First-principles data

(11$\bar{2}$0)-oriented CoW surface (P$\bar{6}$m2, no. 187), 5.4 Å film / r²SCAN (remark: doubtful) / work function: 4.2 eV
Ga$_2$In$_6$Te$_3$Se$_5$ (Pm, no. 6) / PBE+D3(BJ) / energy of formation: -0.4 eV/atom
Ga3AlN3P (Cm) / HSE06 / calculated band gap: 1.0 eV
SnZrSSe$_3$ (Cm, no. 8) / PBE+D3(BJ) / energy of formation: -0.9 eV/atom
cubic dipotassium hexabromoplatinate (Fm$\bar{3}$m, no. 225) / PW91 (remark: doubtful: it includes the strain energy of another functional's geometry) / energy of formation: -1.1 eV/atom; vs observed: formation enthalpy = -1040 kJ/mol (single crystal, 298 K)
In2Al5Ga3Sb10 (Pm) / PBEsol (remark: doubtful: the gap is so narrow that the bands may be inverted) / mean electron mass: 0.12 m_e
(001)-oriented tantalum disilicide surface (I4/mmm, no. 139), 8.2 Å film / PBE (remark: doubtful: it includes the strain energy of another functional's geometry) / surface energy: 2.0 J/m2
(11$\bar{2}$0)-oriented AlInN$_2$ surface (P3m1, no. 156), 6.6 Å film / HSE06@PBE / calculated band gap: 2.2 eV; vs observed: Al0.5In0.5N (alloy, wurtzite, P63mc): optical gap = 2.56 eV (film, sputtered on sapphire, degenerate n-type 10^20-10^21 cm-3, Burstein-Moss shifted)